First-principles data

r2SCAN+rVV10 gives an isolated Ta adatom on Ir(100) a nearest-neighbor Ir distance at the saddle point of the minimum-barrier hop of 2.30 Å, a zTS − z_top(clean) for the lowest-barrier hop of 1.82 Å, a Bader charge in the transition state (TS) of the easiest hop of 1.16 e and a magnitude of the adatom's Hirshfeld spin moment at the transition state of the lowest-barrier hop of 0.00 μ_B.